DFT results

1. V_O near the a-Al2O3/a-InGaZnO4 interface, 1.5 Å deep in the a-InGaZnO4 layer measured from interface 1, bonded to 1 Ga and 2 In: r2SCAN (remark: one site in one model; shallow levels aren't counted; a nearby site is lower; a lower state of another sort isn't counted; a lower structure may be missing) Fermi-level-independent charge state in the band gap of amorphous InGaZnO4 2 e
2. Sn on Ga's site near the interface of amorphous SiO2 on amorphous InGaZnO4 (model 2), 2.5 Å into the amorphous InGaZnO4 from interface 1: HSE06 (remark: one site in one model; shallow levels aren't counted; includes a wider rearrangement of the stack) Fermi-level-independent charge state in the band gap of amorphous InGaZnO4 1 e